Computed values

With DFT-PBEsol, we obtain for NiPt6Si (No. 123) a volume per atom of 14 Å3/atom.